Computed values

According to PBE, Cu2MnSnS4 (copper manganese tin sulfide) in I-42m (on the lattice of Cu2MnSnSe4) (remark: doubtful) has a mean density of states in a window of roughly ±0.2 eV centred on EF of 0.185 states/eV per atom and a near-EF spin polarization of 19.70 %.

According to PBE+D3(BJ), AuPbAlAs2 in Pmmm has a mean density of states in a window of roughly ±0.2 eV centred on EF of 0.356 states/eV per atom.

At the PBE level, ordered Si2.5Ge1.5C in I-4m2 (+2% biaxial strain in the (001) plane) shows a mean density of states in a window of roughly ±0.2 eV centred on EF of 0.092 states/eV per atom, an energy relative to the unstrained structure of 7.009 meV/atom and a mean biaxial stress (tension positive) of 3.493 GPa.

At the PBEsol level, YAuOTe in P3m1 shows a mean density of states in a window of roughly ±0.2 eV centred on EF of 0.343 states/eV per atom and an average Fermi velocity of 2.989 10⁵ m/s.